Computed values

| crystal | space group | theory | result |
|---|---|---|---|
| AcCoRhO6 | P312, no. 149 | r2SCAN+U | Ac 5f PDOS per atom integrated over occupied states 0.4; band center ε_5f − E_VBM of occupied Ac states -2.83 eV; O 2p PDOS per atom integrated over occupied states 4.7; band center ε_2p − E_VBM of occupied O states -3.05 eV |
| Y3PdPt2In3 | P-62m | r2SCAN | In 5s PDOS per atom integrated over occupied states 1.1; DOS-weighted average of E − E_F over occupied In 5s states -5.91 eV; In 5p PDOS per atom integrated over occupied states 2.3; DOS-weighted average of E − E_F over occupied In 5p states -2.52 eV |
| In4Sn5 | C2/m, no. 12 | r2SCAN | In 5s PDOS per atom integrated over occupied states 1.3; DOS-weighted average of E − E_F over occupied In 5s states -4.91 eV; In 5p PDOS per atom integrated over occupied states 1.8; DOS-weighted average of E − E_F over occupied In 5p states -3.59 eV; Sn 5s PDOS per atom integrated over occupied states 1.5; DOS-weighted average of E − E_F over occupied Sn 5s states -6.80 eV |
| Lu2MoO6 | I4_1/acd, no. 142 | r2SCAN | O 2p PDOS per atom integrated over occupied states 4.8; band center ε_2p − E_VBM of occupied O states -2.83 eV |
| C12H14N2O2S | P2_1, no. 4 | r2SCAN+rVV10 | N 2p PDOS per atom integrated over occupied states 3.5; band center ε_2p − E_VBM of occupied N states -5.30 eV; S 3p PDOS per atom integrated over occupied states 4.4; band center ε_3p − E_VBM of occupied S states -1.10 eV |
| Pr2Mn2O3Se2 | I4/mmm, no. 139 | r2SCAN | Pr 5d PDOS per atom integrated over occupied states 1.3; band center ε_5d − E_VBM of occupied Pr states -4.04 eV; Mn 3d PDOS per atom integrated over occupied states 5.3; band center ε_3d − E_VBM of occupied Mn states -3.21 eV; O 2p PDOS per atom integrated over occupied states 4.9; band center ε_2p − E_VBM of occupied O states -4.01 eV |
| PtIrTe6 | R-3 | r2SCAN+rVV10 | Te 5p PDOS per atom integrated over occupied states 4.0; DOS-weighted average of E − E_F over occupied Te 5p states -3.64 eV |
| CoTi2Te4 | C2/m | r2SCAN | Co 3d PDOS per atom integrated over occupied states 7.9; DOS-weighted average of E − E_F over occupied Co 3d states -1.83 eV; Ti 3d PDOS per atom integrated over occupied states 2.9; DOS-weighted average of E − E_F over occupied Ti 3d states -2.09 eV; Te 5s PDOS per atom integrated over occupied states 1.8; DOS-weighted average of E − E_F over occupied Te 5s states -11.62 eV |
| TiPd4Zn3 | I4/mmm | r2SCAN | Ti 3d PDOS per atom integrated over occupied states 2.8; DOS-weighted average of E − E_F over occupied Ti 3d states -2.66 eV; Pd 4d PDOS per atom integrated over occupied states 9.4; DOS-weighted average of E − E_F over occupied Pd 4d states -3.81 eV; Zn 3d PDOS per atom integrated over occupied states 10; DOS-weighted average of E − E_F over occupied Zn 3d states -7.68 eV |
| Mg7Bi | Fm-3m, no. 225 | r2SCAN | Bi 6s PDOS per atom integrated over occupied states 1.9; DOS-weighted average of E − E_F over occupied Bi 6s states -11.33 eV; Bi 6p PDOS per atom integrated over occupied states 4.7; DOS-weighted average of E − E_F over occupied Bi 6p states -3.17 eV |
| C14H15IO4S | P-1 | r2SCAN+rVV10 | S 3p PDOS per atom integrated over occupied states 2.8; band center ε_3p − E_VBM of occupied S states -4.96 eV; I 5p PDOS per atom integrated over occupied states 5.0; band center ε_5p − E_VBM of occupied I states -1.58 eV |
| BaSr3Ge2 | Pmc21 | r2SCAN | Ba 5p PDOS per atom integrated over occupied states 6.0; band center ε_5p − E_VBM of occupied Ba states -13.96 eV; Ge 4s PDOS per atom integrated over occupied states 1.7; band center ε_4s − E_VBM of occupied Ge states -7.17 eV; Ge 4p PDOS per atom integrated over occupied states 4.4; band center ε_4p − E_VBM of occupied Ge states -0.92 eV |